First-principles data

Task: estimate the HSE06 result for a neutral Si interstitial in Zr2IrPt3Si4 in P-4m2 (40-atom cell, from the pure elements) (remark: doubtful: it includes the strain energy of another functional's geometry).
Answer: formation energy E_f 3.68 eV